calcium rhodium platinum silicide (CaRhPtSi2) [#119] was studied in r²SCAN, where its ρλ along the worst axis equals 15.7 ×10⁻¹⁶ Ω m². Within r²SCAN shifted to the HSE06 gap+SOC, Rb3TaPo2S2 [#42] is found to have a n (E ∥ a, λ = 589 nm) of 2.29, a nb(589 nm) of 2.94 and a refractive index nc at 589 nm of 2.52. Within r²SCAN, ordered AlAs0.5P0.5 [#122] is found to have a me* (DOS) of 0.71 mₑ, an effective density of states at the conduction band edge at 300 K of 1.5e+19 cm^-3, an energy separation between the two lowest conduction bands of 0.00 eV, an effective mass of holes of 0.57 mₑ, a hole density-of-states effective mass of 1.7 mₑ and an effective DOS Nv (T = 300 K) of 5.8e+19 cm^-3. Within r²SCAN, Ba3SrN2F2 [#8] is found to have a dE_g/dP of -46.8 meV/GPa, a theoretical bandgap volume deformation potential αV of 2.42 eV, a theoretical volume deformation potential of the minimum direct band gap of 2.42 eV and a K of 51.7 GPa. the Ti-Cu-Zn-Ga compound TiCuZnGa [#47] was studied in r²SCAN, where its formation energy per atom equals -0.28 eV atom⁻¹. Fr2TaSCl5 [I4mm] was studied in r²SCAN+rVV10 shifted to the HSE06 gap, where its no(589 nm) equals 1.91 and its refractive index nc at 589 nm equals 2.10. MgCoRh2N [P4/mmm] was studied in r²SCAN, where its volume-specific absorption cross-section σ_abs/V of a small sphere in H₂O (400–700 nm) equals 22 μm²/μm³ and its volume-specific absorption cross-section σ_abs/V of a small sphere in H₂O (700–1350 nm) equals 4.2 μm²/μm³. C4H6MnN6O3 [#14] was studied in r²SCAN+rVV10, where its maximum spin moment within an atomic sphere equals 4.19 μ_B and its energy of the most stable non-altermagnetic spin configuration with respect to the most stable altermagnetic one equals -1.2 meV per magnetic atom. A-site-ordered perovskite BiCu3Mn4O12 was studied in r²SCAN+U (remark: metallic, and in good metals electrons carry most of the heat), where its B/G ratio equals 2.08, its longitudinal wave speed cL equals 7.12 km/s, its transverse sound velocity equals 3.86 km/s, its mean sound speed equals 4.31 km/s, its Debye temperature θD equals 600 K and its minimum lattice contribution to the thermal conductivity equals 1.8 W m-1 K-1. 2H-CuScO2 [#194] was studied in r²SCAN shifted to the HSE06 gap, where its photon energy at which the direct absorption coefficient reaches 1 μm⁻¹ equals 3.74 eV, its theoretical absorption onset relative to the band gap equals 0.08 eV, its photon energy at which the direct absorption coefficient reaches 10 μm⁻¹ equals 3.81 eV, its direct optical absorption coefficient α at λ = 589 nm equals 0.00 per μm and its limiting efficiency of a 0.5-micrometre-thick solar cell based on the direct absorption spectrum equals 0.4 %. C12H22Br2MgN10O6 [P-1] was studied in r²SCAN+rVV10, where its electron effective mass me* along the b direction equals 4.4 mₑ and its electron effective mass at 11° from c* equals 44 mₑ. Within r²SCAN+rVV10, sodium lanthanum plutonium sulfide (Na3La2PuS6) [#12] is found to have a magnetisation μ0M of 0.20 T.